Calculated properties

Sr3ReO6 in P21/c / HSE06 hybrid DFT / calculated lowest direct bandgap 1.13 eV
SnPtSm in P-62m / r2SCAN meta-GGA / shortest Pt–Sn bond length 2.81 Å / shortest Sm–Pt bond length 3.06 Å
ZnAg₅ in Cm / r2SCAN meta-GGA / formation enthalpy -0.01 eV per atom
Ca2PdGa6 in C2/m / r2SCAN meta-GGA / Im ε_inter at ħω = 0.5 eV 54 / Im ε_inter at ħω = 0.75 eV 53 / Im ε_inter at ħω = 1 eV 44 / Im ε_inter at ħω = 1.25 eV 39 / Im ε_inter at ħω = 1.5 eV 33 / Im ε_inter at ħω = 2 eV 27
TlBiCoF6 in P3 / r²SCAN+U / electron effective mass 15.00 m_e
Nd5Ge3C in P63/mcm / r2SCAN meta-GGA / occupied C 2p band center relative to the Fermi level -1.39 eV
BiSr₃I₃ in Pm-3m / r²SCAN+rVV10 / η of the EFG at I 0.00 / unsigned quadrupole coupling constant (QCC) of I 239 MHz / maximum iodine nuclear quadrupole resonance (NQR) frequency 71.6 MHz
Ag₅CuPd₂ in Pbam / r2SCAN meta-GGA / average interband ε₂ between 800 and 2500 nm 9.7
Rb2Na2P2Se6 in C2/m / HSE06 hybrid DFT / calculated lowest direct bandgap 3.22 eV / calculated band gap with SOC 2.96 eV
ZrScC in C2/m / r2SCAN meta-GGA / number of electrons in occupied 3d states per Sc atom 1.7 / occupied Sc 3d band center relative to the Fermi level -1.75 eV / number of electrons in occupied 4d states per Zr atom 2.9 / occupied Zr 4d band center relative to the Fermi level -2.03 eV / number of electrons in occupied 2p states per C atom 3.4 / occupied C 2p band center relative to the Fermi level -2.78 eV
AlNi₁₅Ti₄ in P4/mmm / r2SCAN meta-GGA / intraband plasma frequency 2.05 eV / Fermi velocity vF (rms) 2.50 ×10⁵ m/s / ρ0 × λ 40.3 ×10⁻¹⁶ Ω m² / min. plasma freq. 1.44 eV / largest intraband plasma frequency 2.30 eV / product of bulk resistivity and mean free path (ρ0λ) along the optimal axis 32.7 ×10⁻¹⁶ Ω m²
BaCrAs₂O₈ in C2/m / r²SCAN+U / E(VB) − E(VB−1) in the spin channel of the valence-band maximum 0.25 eV
Au₅La₄Ge₂ in P2/m / r2SCAN meta-GGA / number of electrons in occupied 5d states per La atom 2.1 / occupied La 5d band center relative to the Fermi level -2.62 eV / number of electrons in occupied 4f states per La atom 0.2 / occupied La 4f band center relative to the Fermi level -2.12 eV / number of electrons in occupied 5d states per Au atom 9.6 / occupied Au 5d band center relative to the Fermi level -4.83 eV
AuPt₂Hf in P4/mmm / r2SCAN meta-GGA / Im ε_inter at ħω = 0.5 eV 2.9 / Im ε_inter at ħω = 0.75 eV 6.4 / Im ε_inter at ħω = 1 eV 7.9 / Im ε_inter at ħω = 1.25 eV 12 / Im ε_inter at ħω = 1.5 eV 12 / Im ε_inter at ħω = 2 eV 21
PtNiLa₂ in P2₁/m / r2SCAN meta-GGA / calculated energy band gap 0.00 eV
K3BiBr6 in P21/c / r²SCAN+rVV10 / average net Bader charge per K atom 0.85 e / average net Bader charge per Bi atom 1.55 e / average net Bader charge per Br atom -0.68 e
NbTi₃ in I4/mmm / r2SCAN meta-GGA / Im ε_inter at ħω = 0.5 eV 126 / Im ε_inter at ħω = 0.75 eV 71 / Im ε_inter at ħω = 1 eV 42 / Im ε_inter at ħω = 1.25 eV 27 / Im ε_inter at ħω = 1.5 eV 21 / Im ε_inter at ħω = 2 eV 18
PbAgCs₂F₆ in Fm-3m / r2SCAN meta-GGA / number of electrons in occupied 6p states per Pb atom 0.7 / occupied Pb 6p band center relative to the Fermi level -5.11 eV / number of electrons in occupied 2p states per F atom 5.7 / occupied F 2p band center relative to the Fermi level -3.87 eV
Y₆As₅F in C2/m / r2SCAN meta-GGA / number of electrons in occupied 4d states per Y atom 2.0 / occupied Y 4d band center relative to the Fermi level -3.41 eV / number of electrons in occupied 4s states per As atom 1.5 / occupied As 4s band center relative to the Fermi level -11.31 eV / number of electrons in occupied 4p states per As atom 4.0 / occupied As 4p band center relative to the Fermi level -3.25 eV
AgBa in Pnma / r2SCAN meta-GGA / resistivity × MFP, worst axis 32.7 ×10⁻¹⁶ Ω m²
RuAg₃F₆ in P2₁/c / r²SCAN shifted to the HSE06 gap / long-wavelength refractive index 1.80 / optical permittivity ε_opt 3.24 / real part of the complex refractive index at 589 nm 1.87 / long-wavelength refractive-index anisotropy 0.003 / Δn at 589 nm 0.040 / threshold energy for direct absorption of 1 per micrometer 2.50 eV
C₃₄H₂₈N₄ in C2/m / r²SCAN+rVV10 shifted to the HSE06 gap / calculated absorption onset relative to the band gap 0.04 eV / threshold energy for direct absorption of 10 per micrometer 3.36 eV / direct absorption coefficient at 589 nm 0.00 per μm / ideal solar cell efficiency for a 0.5 μm thick absorber with direct absorption only 5.1 %
Cs2Sb3O8 in C2/m / r2SCAN meta-GGA / formation enthalpy -1.57 eV per atom
La2NiSnN in P21/m / r2SCAN meta-GGA / Vzz at the Ni nucleus -6.94 ×10²¹ V/m² / η of the EFG at Ni 0.25 / unsigned quadrupole coupling constant (QCC) of Ni 27.2 MHz / maximum nickel nuclear quadrupole resonance (NQR) frequency 13.7 MHz / Vzz at the Sn nucleus 14.3 ×10²¹ V/m² / η of the EFG at Sn 0.56
NpLi₂Cs₃Br₉ in P-3m1 / r²SCAN+rVV10 shifted to the HSE06 gap / long-wavelength refractive index 1.83 / optical permittivity ε_opt 3.34 / real part of the complex refractive index at 589 nm 1.89 / long-wavelength refractive-index anisotropy 0.010 / Δn at 589 nm 0.019 / threshold energy for direct absorption of 1 per micrometer 2.80 eV
BaCu2(PO4)2 in P-1 / r2SCAN meta-GGA / elastic stiffness constant C44 40.7 GPa / elastic stiffness constant C55 36.0 GPa / elastic stiffness constant C66 54.9 GPa / elastic stiffness constant C14 8.0 GPa / elastic stiffness constant C15 16.9 GPa / elastic stiffness constant C16 38.0 GPa
AlSc₄C₂S in P-6m2 / r2SCAN meta-GGA / calculated energy band gap 0.00 eV
Ni₂CaSi₃ in Cmcm / r2SCAN meta-GGA / shortest Ni–Si bond length 2.30 Å / shortest Ca–Si bond length 3.10 Å
Cu3AsS3 in C2/c / r2SCAN meta-GGA / electron effective mass 0.63 m_e
HfCu3 in Pmmn / r2SCAN meta-GGA / intraband plasma frequency 4.40 eV / Fermi velocity vF (rms) 4.60 ×10⁵ m/s / ρ0 × λ 12.3 ×10⁻¹⁶ Ω m² / min. plasma freq. 3.82 eV / largest intraband plasma frequency 5.29 eV / product of bulk resistivity and mean free path (ρ0λ) along the optimal axis 8.36 ×10⁻¹⁶ Ω m²
Sc12Co6Zn in Im-3 / r2SCAN meta-GGA (remark: metallic, and in good metals electrons carry most of the heat) / Pugh ratio (K/G) 2.25 / P-wave velocity VP 5.09 km/s / transverse speed of sound 2.69 km/s / average sound velocity 3.01 km/s / Debye characteristic temperature 337 K / glass limit of κ_lat 0.82 W/mK
Y2PdPt in Pmn21 / r2SCAN meta-GGA / shear modulus of elasticity 31.8 GPa / elastic modulus (E) 86.2 GPa / Poisson ratio (ν) 0.36 / mass density 8.99 g/cm³ / bulk modulus −V(∂P/∂V) 98.6 GPa / A^U 0.49